Simulation summary

| crystal | symmetry | case | method | remark | result |
|---|---|---|---|---|---|
| Rh_i in amorphous Ge2As3Se5 | - | q = +1 e, Fermi level in mid-gap, arithmetic mean over the global-minimum sites of the cells | r2SCAN | not checked against measurements; a learned potential made the glass; the guest binds to a flaw of the glass in some cells | solution energy relative to bulk Rh -0.17 eV; solution energy (atomic Rh reference) -5.57 eV |
| MoP | P-6m2, #187 | silicon atom occupying a phosphorus lattice site | PBEsol on r2SCAN geometries | not checked against measurements | Si impurity formation energy, referenced to bulk Si and bulk P 0.73 eV |